bare Rh(111), S atom (in C4H4S; bonded to C, and to 2 Rh of the surface) of reacted thiophene (rearranged), coverage 1.01 per nm² by r²SCAN+rVV10 (remark: other products may be lower) => interatomic distance between bonded S and C atoms 1.80 angstrom, shortest S–Rh bond length to the surface 2.25 angstrom, longest adsorbate–surface S–Rh bond 2.29 angstrom, z − z(top heavy atom of the adsorbate-free surface) 2.0 angstrom
adsorbate-free Ta (110) facet, S atom (in C2H5S; bonded to C, and to 4 Ta of the surface) of reacted EtSH (split into C2H5S (on Ta) and H (on Ta)), coverage 0.81 per nm² by r²SCAN+rVV10 (remark: other products may be lower) => interatomic distance between bonded S and C atoms 1.85 angstrom, shortest S–Ta bond length to the surface 2.42 angstrom, longest adsorbate–surface S–Ta bond 2.75 angstrom, z − z(top heavy atom of the adsorbate-free surface) 1.6 angstrom
hydroxylated MgO(111) surface with 13.1 bridging OH groups per nm², S atom (in C2H5S, which has no bond to the surface; bonded to C) of the adsorbed product of the step OH* + EtSH → SEt* + H2O, coverage 1.09 per nm² by r²SCAN+rVV10 (remark: the product may have lower forms) => interatomic distance between bonded S and C atoms 1.83 angstrom, z − z(top heavy atom of the adsorbate-free surface) 1.2 angstrom
bare Ir(111), S atom (bonded to C) of intact adsorbed COS, coverage 0.98 per nm² by r²SCAN+rVV10 (remark: at best metastable, as a reacted form is lower) => interatomic distance between bonded S and C atoms 1.67 angstrom, z − z(top heavy atom of the adsorbate-free surface) 2.6 angstrom
gaseous diethyl sulfide (Et2S), S atom (bonded to 2 C), isolated molecule by r²SCAN+rVV10 => interatomic distance between bonded S and C atoms 1.81 angstrom
bare CoSi2(111), ending in a Si-Co-Si trilayer, S atom (bonded to 2 C, and to Co of the surface) of intact adsorbed thiophene, coverage 0.91 per nm² by r²SCAN+rVV10 => interatomic distance between bonded S and C atoms 1.84 angstrom, sulfur–cobalt bond distance to the surface 2.23 angstrom, z − z(top heavy atom of the adsorbate-free surface) 1.7 angstrom
gaseous thiophene, S atom (bonded to 2 C), isolated molecule by r²SCAN+rVV10 => interatomic distance between bonded S and C atoms 1.71 angstrom
bare NiSi(010), in the setting Pnma, whose b is the shortest axis, S atom (bonded to C, and to Si and Ni of the surface) of intact adsorbed COS, coverage 0.89 per nm² by r²SCAN+rVV10 (remark: the thin slab distorts; the surface is metastable, as it has a lower form) => interatomic distance between bonded S and C atoms 1.75 angstrom, sulfur–silicon bond distance to the surface 2.33 angstrom, sulfur–nickel bond distance to the surface 2.40 angstrom, z − z(top heavy atom of the adsorbate-free surface) 1.9 angstrom
hydroxylated bixbyite In2O3(111), with 3.4 bridging OH per nm², S atom (in C2H5S; bonded to C, and to 2 In of the surface) of the adsorbed product of the step OH* + EtSH → SEt* + H2O, coverage 0.56 per nm² by r²SCAN+rVV10 (remark: the product may have lower forms) => interatomic distance between bonded S and C atoms 1.84 angstrom, shortest S–In bond length to the surface 2.66 angstrom, longest adsorbate–surface S–In bond 2.69 angstrom, z − z(top heavy atom of the adsorbate-free surface) 0.5 angstrom
bixbyite-phase Y2O3(111) after hydroxylation, with 3.1 OH/nm² in bridging positions, S atom (in C2H5S; bonded to C, and to 3 Y of the surface) of the adsorbed product of the step OH* + EtSH → SEt* + H2O, coverage 0.52 per nm² by r²SCAN+rVV10 (remark: the product may have lower forms) => interatomic distance between bonded S and C atoms 1.83 angstrom, shortest S–Y bond length to the surface 2.87 angstrom, longest adsorbate–surface S–Y bond 3.02 angstrom, z − z(top heavy atom of the adsorbate-free surface) 0.5 angstrom
clean monoclinic HfO2(-111) surface, S atom (in C2H5S; bonded to C, and to Hf of the surface; accepting an H bond from O) of reacted EtSH (split into C2H5S (on Hf) and H (on O)), coverage 0.76 per nm² by r²SCAN+rVV10 (remark: other products may be lower) => interatomic distance between bonded S and C atoms 1.83 angstrom, sulfur–hafnium bond distance to the surface 2.56 angstrom, accepted H-bond length (H···acceptor, O donor) 2.54 angstrom, z − z(top heavy atom of the adsorbate-free surface) 1.0 angstrom
bare (001) surface of C54-TiSi2, S atom (bonded to 2 C, and to Ti of the surface) of intact adsorbed thiophene, coverage 0.64 per nm² by r²SCAN+rVV10 (remark: the thin slab distorts; the surface is metastable, as it has a lower form) => interatomic distance between bonded S and C atoms 1.84 angstrom, sulfur–titanium bond distance to the surface 2.65 angstrom, z − z(top heavy atom of the adsorbate-free surface) 2.4 angstrom
bare W(110), S atom (bonded to 2 C, and to W of the surface) of intact adsorbed thiophene, coverage 0.88 per nm² by r²SCAN+rVV10 (remark: at best metastable, as a reacted form is lower) => interatomic distance between bonded S and C atoms 1.81 angstrom, sulfur–tungsten bond distance to the surface 2.47 angstrom, z − z(top heavy atom of the adsorbate-free surface) 2.3 angstrom
adsorbate-free Co (0001) facet, S atom (in C2H5S; bonded to C, and to 3 Co of the surface) of the adsorbed product of the step EtSH → SEt* + H* (EtSH dissociates at a bond to H), coverage 1.19 per nm² by r²SCAN+rVV10 (remark: the product may have lower forms) => interatomic distance between bonded S and C atoms 1.85 angstrom, shortest S–Co bond length to the surface 2.18 angstrom, longest adsorbate–surface S–Co bond 2.27 angstrom, z − z(top heavy atom of the adsorbate-free surface) 1.7 angstrom
adsorbate-free Ru (0001) facet, S atom (in C6H13S; bonded to C, and to 3 Ru of the surface) of reacted HexSH (split into C6H13S (on Ru) and H (on Ru)), coverage 0.99 per nm² by r²SCAN+rVV10 (remark: other products may be lower) => interatomic distance between bonded S and C atoms 1.85 angstrom, shortest S–Ru bond length to the surface 2.28 angstrom, longest adsorbate–surface S–Ru bond 2.31 angstrom, z − z(top heavy atom of the adsorbate-free surface) 1.7 angstrom
Mo(110)-(2×1) with 0.5 ML of O in threefold hollow sites, S atom (in CH3S; bonded to C, and to 3 Mo of the surface) of reacted MeSH (split into CH3S (on Mo) and H (on Mo)), coverage 0.89 per nm² by r²SCAN+rVV10 (remark: other products may be lower) => interatomic distance between bonded S and C atoms 1.83 angstrom, shortest S–Mo bond length to the surface 2.40 angstrom, longest adsorbate–surface S–Mo bond 2.51 angstrom, z − z(top heavy atom of the adsorbate-free surface) 0.7 angstrom
hydroxylated β-Ga2O3(010) (5.8 terminal OH/nm², 5.8 bridging OH/nm²), S atom (in C2H5S; bonded to C, and to Ga of the surface; accepting an H bond from O) of the adsorbed product of the step OH* + EtSH → SEt* + H2O, coverage 0.73 per nm² by r²SCAN+rVV10 (remark: the product may have lower forms) => interatomic distance between bonded S and C atoms 1.83 angstrom, sulfur–gallium bond distance to the surface 2.29 angstrom, accepted H-bond length (H···acceptor, O donor) 2.24 angstrom, z − z(top heavy atom of the adsorbate-free surface) 0.1 angstrom
gaseous dimethyl sulfide (Me2S), S atom (bonded to 2 C), isolated molecule by r²SCAN+rVV10 => interatomic distance between bonded S and C atoms 1.80 angstrom